the Mo-Co-Rh-Pb compound MoCoRh5Pb (Pmmm, orthorhombic) (at the lattice parameters of MoCoRh5Ga) was studied in r2SCAN, where its lowest optical phonon at the zone centre (negative if imaginary) equals 116.9 cm⁻¹.